First-principles data

DFT-HSE06 predicts that the (110) surface of Li2CaBr4 (space group C2/m) (8.1 Å film) has a theoretical band-gap energy of 5.63 eV.
r2SCAN+D3(BJ) predicts that tetragonal VNbB (space group I4/mmm) has a theoretical band-gap energy of 0.00 eV.
rVV10 predicts that Ag2RuBr6 (space group R-3) has a theoretical band-gap energy of 0.00 eV.
DFT-HSE06 gives tetragonal In2CdGeAs4 (100) (space group I-42m) (15.1 Å thin film) a theoretical band-gap energy of 0.00 eV.
DFT-r2SCAN gives tetragonal AlTa2 (101) (space group I4/mcm) (17.8 Å thin film) a theoretical band-gap energy of 0.00 eV. Experimentally, bulk AlTa2 (P42/mnm) has a band gap of 0 eV (metallic, no gap).
DFT-HSE06 predicts that trigonal Rb2FrBr3 (10-10) (space group P-3m1) (12.8 Å thin film) has a theoretical band-gap energy of 3.89 eV.
DD-RSH-CAM predicts that Cu4MoWSe8 (space group I-4m2) has a theoretical band-gap energy of 1.72 eV.
HISS predicts that a two-dimensional structure of monoclinic SnPdSe4 (space group C2/m) (2-layer) has a theoretical band-gap energy of 1.25 eV.
optB88-vdW gives rhombohedral AgPdLaMg (11-20) (space group R3m) (9.3 Å thin film) a theoretical band-gap energy of 0.00 eV.
DFT-HSE06 gives Mg5YAg6 (space group P2/m) a theoretical band-gap energy of 0.00 eV.
DFT-HSE06 predicts that orthorhombic CuPt3Mn (001) (space group Cmcm) (7.7 Å thin film) (remark: not the ground state) has a theoretical band-gap energy of 0.00 eV.
HISS gives lapieite (NiCuSbS3) a theoretical band-gap energy of 2.17 eV.